Computed values

Experiment gives CuAlS2 (chalcopyrite, I-42d) a band gap of 3.49 eV (300 K, direct, electroreflectance).
Task: estimate the an optimally tuned hybrid with spin-orbit coupling result for CuAlS2 (Pmc21).
Answer: theoretical energy band gap 3.32 eV

Q: What does r²SCAN+rVV10 give for PtTe6 (R-3)?
A: The bulk modulus B is 62 GPa.